DFT results

r²SCAN predicts that orthorhombic CsNi2Se2 in Cmmm has a D_calc of 5.77 g cm⁻³, a formation energy with respect to competing phases of 75 meV/atom, an E_coh per atom of 3.64 eV atom⁻¹ and a total density of states (TDOS) at E_F of 0.55 per eV per atom.
r2SCAN+rVV10 predicts that triclinic BaIn2GeS6 in P1 has a D_calc of 4.14 g cm⁻³, a formation energy with respect to competing phases of 13 meV/atom and an E_coh per atom of 4.05 eV atom⁻¹.
PBE gives cubic LaDyRh2 in Fm-3m a D_calc of 9.69 g cm⁻³, a formation energy with respect to competing phases of 85 meV/atom and a total density of states (TDOS) at E_F of 0.63 per eV per atom.
r²SCAN gives tetragonal Zr2Ir2Si in I4/mmm (spin-unpolarized) a D_calc of 10.04 g cm⁻³, an E_coh per atom of 6.31 eV atom⁻¹ and a total density of states (TDOS) at E_F of 1.043 per eV per atom.